DFT results

## Mo4Nb5Ta2 (#12)
DFT (r2SCAN) results
volume: 17 Å³ per atom

## ZrMgO3 (#161)
DFT (r2SCAN) results
volume: 11 Å³ per atom